Simulation summary

DFT (r2SCAN) predicts that In3Ga2P4As (space group I-4m2) (at 3 GPa) has a calculated min. direct gap of 1.228 eV.